Calculated properties

monoclinic GeNa<sub>2</sub>Se<sub>3</sub> [P2<sub>1</sub>/c, No. 14] / strained cells' stresses (r2SCAN) / longitudinal modulus, as AMSET was given it 31 GPa
cubic perovskite BaBiO<sub>3</sub> / r2SCAN / width of the clear window above the lowest plasmon 0.93 eV / width of the hyperbolic range of photon energy 0.00 eV / chroma C* 27 / lightness L* 25 / redness a* -5 / yellowness b* -26
rhombohedral Mg<sub>3</sub>OSc<sub>6</sub> [R-3m, No. 166], (10-11) surface plane / r2SCAN / work function 3.5 eV
Ca2Ni(OH)6 [P21/c] / r2SCAN+U / lowest optical vibration at Γ 90 cm⁻¹
AuGaTe2 [Ibam] / r2SCAN / density 7.10 g/cm³ / energy above competing phases -15 meV/atom / cohesive energy 3.00 eV/atom
CaHgSn [P63mc] / r2SCAN+rVV10 / spin polarisation of the current, negative for the minority spin 0.00 % / root-mean-square Fermi velocity 4.74 10⁵ m/s / lowest plasma frequency of any direction 1.12 eV / resistivity times mean free path 101.0 10⁻¹⁶ Ω m² / resistivity times mean free path, along the best axis 82.3 10⁻¹⁶ Ω m² / resistivity times mean free path, along the worst axis 185.4 10⁻¹⁶ Ω m²
cubic Al<sub>2</sub>Co [Fd-3m, No. 227] / r2SCAN / bulk modulus 144 GPa
monoclinic Al<sub>3</sub>Fe<sub>7</sub> [C2/m, No. 12] / r2SCAN, with independent particles / film's extinction coefficient k at 248 nm 1.91 / film's refractive index n at 248 nm 1.74
cubic GaLa<sub>3</sub>O [Pm-3m, No. 221], (100) surface plane / r2SCAN+rVV10 / surface energy 1.0 J/m2
orthorhombic GaGe<sub>3</sub>Pr<sub>4</sub> [Pmm2, No. 25] / PBEsol / formation energy -0.8 eV/atom
tetragonal Cu<sub>2</sub>Sc<sub>3</sub>Zr [P4/mmm, No. 123] / r2SCAN+rVV10, with independent particles / film's extinction coefficient k at 248 nm 2.12 / film's refractive index n at 248 nm 1.68
orthorhombic GeLa<sub>2</sub>Si<sub>2</sub> [Cmcm, No. 63] / r2SCAN / bulk modulus 73 GPa